* Pd5Ni [No. 123]: PBEsol+SOC net moment 0.35 μB/atom
* In3CrNi2O6 [C2/m]: HSE06 net moment 0.42 μB/atom
* PtPd3Mn4 [No. 139], -3.6% uniaxial deformation along [100]: PBEsol net moment 0.00 μB/atom
* Ni2NbPO7 [Cm]: HSE06 (remark: not the ground state) net moment 0.36 μB/atom